| crystal | symmetry | system | functional | cleavage energy Ecl [J/m^2] |
|---|---|---|---|---|
| Cl2HLa | R3m, no. 160 | 2D sheet, thickness 1 layer | r2SCAN+D3(BJ) | 0.2 |